When interstitial H in CsNaS (P4/nmm) is calculated with r2SCAN+rVV10, against HSE06's band edges, the donor level of interstitial hydrogen below the conduction-band minimum is 1.41 eV, the acceptor CTL w.r.t. VBM is 2.20 eV and the depth ΔE of the deepest defect level from the closer of Ec and Ev is 1.41 eV.